Calculations on monoclinic C₄H₆N₂Se₃ (P2₁/c) with r²SCAN+D4 yield a hole effective mass (harmonic mean over directions) of 5.294 m_0.